According to r2SCAN ΔSCF on r2SCAN+rVV10 geometries, a surface Zn atom (bonded to 3 O, and to C and Zn of the adsorbate; 1.2 Å below the adsorbate-free surface's top heavy atom) beside intact adsorbed ZnEt2 on hydroxylated wurtzite ZnO(0001) with a bridging OH density of 5.6 × 10¹⁴ cm⁻² (coverage 0.92 × 10¹⁴ cm⁻²) (remark: its lab check passed, but had no case like this; the slab has an unscreened polarization field; at best metastable, as a reacted form is lower; a bond of the surface opens) has a final-state (screening) part of the Zn 2p3/2 shift (relative to the substrate's own line) of -0.11 eV.